Simulation summary

Q: What does DFT (PBEsol) give for BaSr₃Mg₂As₂P₂ (Cm) (remark: doubtful)?
A: The average electronic part of the relative permittivity is 8.790 and the long-wavelength index of refraction (isotropic average) is 2.965.

Q: What does DFT (PBEsol) give for Cs₂CdZn₂O₄ (C2/m)?
A: The static dielectric constant is 14.

Task: estimate the r²SCAN+D3(BJ) result for CuC₂NH₂Br (P1̄) (biaxially strained by +2.4% in the (010) plane, cell otherwise fixed) (remark: without LO-TO splitting).
Answer: ω_max(Γ) 3189 1/cm

Q: What does r2SCAN meta-GGA give for SrCa5Ga4As8 (C2)?
A: The enthalpy of formation is -1.0 eV/atom.

Task: estimate the DFT (PBEsol) result for AgMnInTe₃ (P1) (remark: doubtful).
Answer: electron effective mass 0.15 mₑ

Q: What does r²SCAN+SOC give for V3Zn4 (P6/mmm)?
A: The enthalpy of formation is 0.2 eV/atom.

Q: What does DFT (PBEsol) give for NbTa₂Mo (F4̄3m) (at the lattice parameters of NbW₂Mo)?
A: The bulk resistivity at room temperature is 8 μΩ·cm.

Q: What does MACE-MPA-0 (machine-learned potential) give for Ba₂ErPO₆ (Fm3̄m)?
A: The lowest zone-center optical phonon frequency (negative if imaginary) is 121.9 1/cm.

Task: estimate the TM result for BaPt₃Ag₂ (P6/mmm).
Answer: atomic volume 20 Å3/atom

Q: What does WC give for CsC₂ (I4/mmm)?
A: The computed band gap is 0.0 eV.

Q: What does BLYP give for InGa2Al (R-3m)?
A: The mean density of states in a window of roughly ±0.2 eV centred on EF is 0.426 states/eV per atom and the average Fermi velocity is 11.11 10⁵ m/s.

Q: What does HSE06 hybrid DFT give for CaYPtGa (Amm2)?
A: The mean density of states in a window of roughly ±0.2 eV centred on EF is 0.486 states/eV per atom, the average Fermi velocity is 4.448 10⁵ m/s, the Hill shear modulus is 23.73 GPa, the aggregate Young's modulus Y (VRH) is 63.28 GPa, the Poisson's ratio νH in the Hill approximation is 0.333 and the longitudinal sound speed in the polycrystalline material is 3.727 km/s.